Calculated properties

Calculations on ScMnRhPt (space group F-43m) with rMS-RPBEl yield a calculated band gap of 0.0 eV.

With HSE06+D3, we obtain for LuScS<sub>2</sub>BrCl (space group Pmm2, no. 25) a calculated band gap of 3.3 eV.

With DFT-LDA, we obtain for Co3Si (space group P63/mmc) (+3% biaxial strain in the (10-10) plane) a calculated band gap of 0.0 eV. In experiments on unstrained Co3Si (phase not stated), the band gap is 0 eV (metallic, no gap).

Calculations on TaZrC (space group P31m, no. 157) with r2SCAN+SOC yield a calculated band gap of 0.0 eV.

With M11-L, we obtain for NaAgCl6 (space group R-3) a calculated band gap of 0.2 eV.

With hybrid DFT (HSE06), we obtain for Ge<sub>2</sub>PtSe<sub>6</sub> (space group C2/m, no. 12) a calculated band gap of 0.9 eV.

Calculations on Ge<sub>5</sub>Si (space group I-4m2, no. 119) (under biaxial strain of +0.8% in the (001) plane) with DFT (r2SCAN) yield a calculated band gap of 0.6 eV.

Calculations on Cs2PbCl2At2 (space group I4/mmm) (+2% uniaxial strain along [110]) with B3LYP yield a calculated band gap of 3.4 eV.

With HSE12+SOC, we obtain for Mg<sub>2</sub>ScWO<sub>6</sub> (space group C2/m, no. 12) a calculated band gap of 0.0 eV.

Calculations on CoNiP (space group P4/nmm, no. 129) with WC yield a calculated band gap of 0.0 eV.

With PBEsol+DMFT, we obtain for RuPdZnGa (space group F-43m, no. 216) a calculated band gap of 0.0 eV.

Calculations on KTlTe<sub>2</sub> (space group I4/mcm, no. 140) with hybrid DFT (HSE06) yield a calculated band gap of 0.8 eV.

Calculations on YZrZnCd (space group I4/mmm, no. 139) with r2SCAN+SOC yield a calculated band gap of 0.0 eV.

With DFT (PBEsol), we obtain for AlSi (space group P2<sub>1</sub>/m, no. 11) a calculated band gap of 0.0 eV.

Calculations on ordered NbAs<sub>0.25</sub>P<sub>0.75</sub> (space group C2, no. 5) (under biaxial strain of -1.5% in the (001) plane) with hybrid DFT (HSE06) yield a calculated band gap of 0.0 eV.

Calculations on fluorite-type nickel disilicide (under biaxial strain of +0.75% in the (110) plane) with HISS yield a calculated band gap of 0.0 eV.

Calculations on BaPdBi<sub>2</sub>O<sub>6</sub> (space group R3, no. 146) with DSH yield a calculated band gap of 2.6 eV.

With HSE06+D3(BJ), we obtain for In3Ga5Se5S3 (space group P3m1) a calculated band gap of 1.6 eV.

With hybrid DFT (HSE06), we obtain for Al<sub>3</sub>GaP<sub>2</sub>As<sub>2</sub> (space group Amm2, no. 38) ([100] axis strained uniaxially by -1.6%) a calculated band gap of 1.8 eV.

With DFT-LDA, we obtain for Sc<sub>3</sub>ZnS (space group Pm-3m, no. 221) a calculated band gap of 0.0 eV.

Calculations on magnesium carbodiimide (space group R-3m, no. 166) ([11-20] axis strained uniaxially by -0.8%) with DFT (PBEsol) yield a calculated band gap of 3.6 eV.

With rMS-RPBEl, we obtain for Ag<sub>4</sub>SnBi (space group P4/mmm, no. 123) a calculated band gap of 0.0 eV.

Calculations on tetragonal zircon bismuth vanadium tetraoxide (space group I4<sub>1</sub>/amd, no. 141) ([100] axis strained uniaxially by -0.8%) with hybrid DFT (HSE06) yield a calculated band gap of 3.8 eV.

With M05, we obtain for InAl<sub>2</sub>PAs<sub>2</sub> (space group I-4m2, no. 119) ([110] axis strained uniaxially by -2%) a calculated band gap of 2.9 eV.

With MS2, we obtain for LaPt2Cu2 (space group P4/mmm) a calculated band gap of 0.0 eV.

With B1WC, we obtain for In<sub>2</sub>GaAl<sub>2</sub>Sb<sub>5</sub> (space group R3m, no. 160) (at 1 gigapascals) a calculated band gap of 0.7 eV.

With LAK, we obtain for Sn3Si5GeC3 (space group Cm) a calculated band gap of 0.2 eV.

Calculations on LiAgO<sub>2</sub> (space group C2/c, no. 15) with GW (G₀W₀@r2SCAN) yield a calculated band gap of 2.6 eV.

With r2SCAN+SOC, we obtain for RbKTl<sub>2</sub>Cl<sub>4</sub> (space group P2/m, no. 10) a calculated band gap of 3.8 eV.

With r2SCAN-L, we obtain for CaGa<sub>2</sub>SiN<sub>4</sub> (space group I-42m, no. 121) (at 12 gigapascals) a calculated band gap of 2.3 eV.

Calculations on ordered Si<sub>0.5</sub>Sn<sub>0.5</sub> (space group P3m1, no. 156) (under biaxial strain of +1.2% in the (10-10) plane) with DFT (r2SCAN) yield a calculated band gap of 0.0 eV.

With AM05, we obtain for Cd2HgSe3 (space group Cc) (remark: doubtful: the gap is so narrow that the bands may be crossed or inverted) a calculated band gap of 0.0 eV.